First-principles data

At the PET-OMAD-S (machine-learned potential) level, Au3InGa2Sb2 (Pmm2) shows a highest Γ-point phonon frequency of the simulation cell of 202.7 cm^-1 and an enthalpy of mixing ΔH_mix from the Pmm2 end members Au3In3Sb2 and Au3Ga3Sb2 of 3.798 meV/atom.

At the rSCAN level, CuAu-ordered Ga2AsP shows a highest Γ-point phonon frequency of the simulation cell of 358.6 cm^-1.

At the GGA-PBEsol level, elpasolite Cs2NaScF6 shows a highest Γ-point phonon frequency of the simulation cell of 480.4 cm^-1.

According to GGA-PBE, Ag4BrCl3 (Pm-3m) has a highest Γ-point phonon frequency of the simulation cell of 150.5 cm^-1 and an enthalpy of mixing ΔH_mix from the Fm-3m end members AgCl and AgBr of 3.326 meV/atom.